Computed values

## Mn$_3$FeBC$_3$ in Pm
MACE-MPA-0 (machine-learned potential) results
remark: doubtful: the cell and its end members may not have kept one structure
ΔE$_{mix}$ vs. Pm Mn$_3$FeB$_4$ and Pm Mn$_3$FeC$_4$: 17.85 meV/atom